Within transition-state theory with Eckart tunneling on PBE0-D3(BJ)//ωB97X-D3(BJ), the gas-phase ligand exchange Ru(EtCp)2 + AlCl3 → Ru(EtCp)Cl + Al(EtCp)Cl2 (remark: not checked against measurements; in ωB97M-V at 300 °C it's limited by the products' separation, so only an upper bound) is found to have a log10 of the high-pressure-limit rate constant (cm³ molecule⁻¹ s⁻¹) at 100 °C of -39.5, a log10 of the high-pressure-limit rate constant (cm³ molecule⁻¹ s⁻¹) at 200 °C of -32.7, a log10 of the high-pressure-limit rate constant (cm³ molecule⁻¹ s⁻¹) at 300 °C of -28.2 and a log10 of the high-pressure-limit rate constant (cm³ molecule⁻¹ s⁻¹) at 400 °C of -25.1.
Within transition-state theory with Eckart tunneling on r2SCAN-D4//ωB97X-D3(BJ), gas-phase CH₃CH₂I activation by Co(CO)₃ through oxidative addition to yield Co(C₂H₅)I(CO)₃ (remark: the same calculation in ωB97M-V missed its lab check on rates; may be far slower at low pressure; backside and radical paths weren't searched) is found to have a log10 of the high-pressure-limit rate constant (cm³ molecule⁻¹ s⁻¹) at 100 °C of -17.2, a log10 of the high-pressure-limit rate constant (cm³ molecule⁻¹ s⁻¹) at 200 °C of -16.7, a log10 of the high-pressure-limit rate constant (cm³ molecule⁻¹ s⁻¹) at 300 °C of -16.3 and a log10 of the high-pressure-limit rate constant (cm³ molecule⁻¹ s⁻¹) at 400 °C of -16.0.